Computed values

α-quartz SiO2 (space group P3221), Zr dopant on a Si site paired with a Zr dopant on a Si site, energetically preferred configuration in each charge state; DD-r²SCAN (remark: the pair may not be bound; depends on the cell's size; not checked against measurements); pressure coefficient of ε(+1/0) − EV 134 meV/GPa; rate of change with pressure of EC − ET for the (+1/0) level -5 meV/GPa